Simulation summary

BiSbTe3 [P2/m, no. 10], Si_Bi defect, alloy with ordered site occupancies by r²SCAN+rVV10 -> nearest-neighbour distance dNN of Si (neighbour: Te), charge +1 2.56 Å, displacement of Si from the lattice site in charge state +1 0.70 Å, nearest-neighbour distance dNN of Si (neighbour: Te), charge -1 2.78 Å, displacement of Si from the lattice site in charge state -1 0.01 Å